| formula | system | method | remark | result |
|---|---|---|---|---|
| a-SiO2 with a surface OH coverage of 4.1 per nm² | reaction [C2H3O2]* + RuCp2 → C5H5* + [C2H3O2]Ru(C5H5) (RuCp2 = bis(cyclopentadienyl)ruthenium) at a full inhibitor layer of acetic acid (bound by AcOH + OH* → C2H3O2* + H2O; 3.4 per nm²), 1.45 nm² cell, gas at 10 Pa | transition-state theory on r2SCAN+rVV10 | not checked against measurements; from a constrained structure, not a true saddle; one patch of a glass that a learned potential made; the separated products may be too high; the slab has a lower form; with estimated vibrations | log10 of the net rate per site in s⁻¹ at 150 °C, ignoring competing reactions -39.8; log10 of the net rate per site in s⁻¹ at 250 °C, ignoring competing reactions -32.4; log10 of the net rate per site in s⁻¹ at 350 °C, ignoring competing reactions -27.3 |
| a-In-Zn-O (cation ratio In:Zn = 2:1) | In atom (neighbours O at 2.10, 2.11, 2.21, 2.25 and 2.35 Å; nearest metal Zn at 3.09 Å; 2.03 Å from the defect) at an O vacancy holding one H (charge 0; as H on metal; the missing O was bonded to 3 In; nearest metals In at 2.0 Å, In at 2.0 Å, In at 2.7 Å, In at 3.4 Å and In at 3.5 Å) | LAK on r2SCAN geometries | a learned potential made the glass; it may ionize in a larger cell; this form is never the stable one in HSE06 | s contribution to the local spin moment in the PAW sphere 0.023 electrons; α minus β p-electron population in the atom's PAW sphere 0.021 electrons; d-orbital spin population in the atom's PAW sphere 0.007 electrons |
| heavily tellurium-doped 3C-SiC (F-43m, doping concentration 3.0×10²¹ cm⁻³, 6.25% Si-site substitution) | periodic array of neutral dopants, at the undoped r2SCAN lattice, no spin-orbit coupling | LAK on r2SCAN geometries | not checked against measurements | ΔE_VBM (doped minus undoped, host cores aligned) -0.202 eV; spectral weight retained by the valence band edge 97 %; percentage contribution of tellurium to the valence band maximum (VBM) 1.8 %; CBM shift upon doping, with host-core alignment -0.486 eV; CBM spectral weight 97 %; Te-projected weight of the conduction-band edge 18 % |
| gas-phase dissociative ionization e⁻ + InMe2(nPr) → InMe2 + nPr⁺ (rearranged) + 2 e⁻ | - | r2SCAN-D4//ωB97X-D3(BJ) | not checked against measurements | thermodynamic threshold (T = 0 K) 9.47 eV |
| gallium(III) nitride (GaN) | F–P complex (F_i–P_N), charge 0, spin 1/2, about Cs symmetry, nucleus: Ga with 3 N at 1.92 to 1.95 Å, 1 F at 2.11 Å and 1 P at 2.35 Å, 2.35 Å from the atom with the most spin | HSE06 | this charge is never the stable one; the isotropic part lacks core polarization | gallium-69 contact hyperfine constant 20.7 MHz; ⁶⁹Ga anisotropic hyperfine parameter b (A∥ = a + 2b) 21.5 MHz |
| pristine Pt(111) | MoOF4 adsorbed, 1.07 nm² cell | transition-state theory on optB88-vdW//r2SCAN+rVV10 | not checked against measurements; its electronic state is in doubt | molecular desorption activation energy from the local Arrhenius slope at 250 °C 0.42 eV; common logarithm of k_des in s⁻¹ for the molecularly adsorbed species leaving intact at 150 °C 10.9; common logarithm of k_des in s⁻¹ for the molecularly adsorbed species leaving intact at 250 °C 11.9; common logarithm of k_des in s⁻¹ for the molecularly adsorbed species leaving intact at 350 °C 12.5; common logarithm of k_des in s⁻¹ for the molecularly adsorbed species leaving intact at 450 °C 12.9 |
| amorphous In-Ga-Zn oxide (In:Ga:Zn = 1:3:6) | O atom (bonded to 1 In, 1 Ga and 1 Zn; 3.98 Å from the defect) at an O vacancy holding one H (charge -1; as H on metal; the missing O was bonded to 1 Ga and 2 Zn; nearest metals Ga at 1.5 Å, Zn at 1.7 Å, Zn at 1.8 Å, Zn at 2.7 Å and Ga at 3.3 Å) | LAK on r2SCAN geometries | such values missed their lab check; a learned potential made the glass; metals trap two of the electrons, and in HSE06 such forms are almost never as stable as charge +1 | ¹⁷O NMR quadrupolar coupling parameter C_Q 5.08 MHz |
| underdense amorphous InGaZnO4 of density 5.24 g/cm³ | Zn atom (bonded to 4 O at 1.92 to 2.01 Å), defect-free, quenched sample 3 | LAK on r2SCAN geometries | such values missed their lab check; a learned potential made the glass | zinc-67 quadrupolar coupling C_Q 38.9 MHz |